First-principles data

Compound  Symmetry  System  Method  Thermoelectric power at 900 K and a carrier density of 1e+18 cm⁻³ [μV/K]  Thermoelectric power at 900 K and a carrier density of 1e+19 cm⁻³ [μV/K]  Thermoelectric power at 900 K and a carrier density of 1e+20 cm⁻³ [μV/K]  Thermoelectric power at 900 K and a carrier density of 1e+21 cm⁻³ [μV/K]
Ba2CaSeO6  #225  valence-band holes  HSE06 with spin–orbit coupling  861  663  464  266